Calculated properties

According to r²SCAN+U+rVV10, BaCu2MnCl8 (C2/m, #12) has a conduction-band effective mass of 1.80 mₑ.
At the r²SCAN level, ThAgAsO (P4/nmm) shows a conduction-band effective mass of 0.23 mₑ.
According to r²SCAN, CaAl2As2O7 (R32) has a conduction-band effective mass of 1.40 mₑ.
According to r²SCAN+U+rVV10, Cs2RbMnCl6 (I4/mmm, #139) has a conduction-band effective mass of 1.30 mₑ.
At the r²SCAN+rVV10 level, KBiHgS3 (P21/m) shows a conduction-band effective mass of 0.51 mₑ.
At the r²SCAN+rVV10 level, C16H22Cl2N2O6PdS2 (P-1) shows a conduction-band effective mass of 27.00 mₑ.
According to r²SCAN, MgZn2BeO4 (I-42m, #121) has a conduction-band effective mass of 0.33 mₑ.
At the r²SCAN+rVV10 level, K3Pr2AcSe6 (C2/m, #12) shows a conduction-band effective mass of 0.55 mₑ.
According to r²SCAN, BeCN2 (I-4m2, #119) has a conduction-band effective mass of 0.75 mₑ.
At the r²SCAN+rVV10 level, K3Ce2NpSe6 (C2/m, #12) shows a conduction-band effective mass of 3.90 mₑ.
At the r²SCAN+U level, BaVMoO6 (C2, #5) shows a conduction-band effective mass of 6.00 mₑ.
At the r²SCAN level, CsRb2K3F6 (C2/m, #12) shows a conduction-band effective mass of 0.50 mₑ.